Calculated properties

- amorphous InGaZnO4, In atom (bonded to 5 O; 3.97 Å from the defect) at an O vacancy holding one H (charge +1; as H on metal; the missing O was bonded to 1 In, 1 Ga and 2 Zn; nearest metals Ga at 1.9 Å, In at 2.3 Å, Zn at 2.6 Å, Zn at 3.1 Å and In at 3.6 Å): LAK on r2SCAN geometries (remark: such values missed their lab check, which had only other elements; a learned potential made the glass; includes a lasting rearrangement of the glass) ¹¹⁵In quadrupolar coupling constant C_Q -150 MHz